{"compound": "Pb4SSe3", "space_group": "Pmm2", "system": "neutral Se interstitial, 32-atom cell", "method": "HISS+SOC", "computed energy separation between the highest filled and lowest empty states [eV]": 0.186}
{"compound": "Pb6S5", "space_group": "C2/m", "system": "gallium-on-lead substitution (site 2 of 2), substitution level 1/18", "method": "DFT-r2SCAN", "computed energy separation between the highest filled and lowest empty states [eV]": 0.000}